Calculated properties

Compound	System	Theory	Remark	Result
Fe_6 cluster supported on a WS2 monolayer	lowest flat-lying form	r2SCAN+rVV10	the flat form isn't level	minimum Fe-Fe interatomic distance in the cluster 2.29 Å; shortest adsorbate–S(surface) distance 2.13 Å; total Bader charge of the cluster 1.40 e; Σm_Hirshfeld over the cluster atoms (spin only) 18.2 μB; binding energy of the cluster to the surface, relative to the free cluster in the same frozen geometry (positive if bound) 3.75 eV
Fe_2 cluster supported on a MoSe2 monolayer	lowest flat-lying form	r2SCAN+rVV10	the flat form isn't level	minimum Fe-Fe interatomic distance in the cluster 2.22 Å; shortest adsorbate–Se(surface) distance 2.31 Å; total Bader charge of the cluster 0.62 e; Σm_Hirshfeld over the cluster atoms (spin only) 6.2 μB; binding energy of the cluster to the surface, relative to the free cluster in the same frozen geometry (positive if bound) 1.87 eV
Fe_2 on ML 1T-HfS2	lowest heaped or upright form	r2SCAN+rVV10	-	minimum Fe-Fe interatomic distance in the cluster 2.34 Å; shortest adsorbate–S(surface) distance 2.22 Å; total Bader charge of the cluster 0.78 e; Σm_Hirshfeld over the cluster atoms (spin only) 6.3 μB; binding energy of the cluster to the surface, relative to the free cluster in the same frozen geometry (positive if bound) 3.41 eV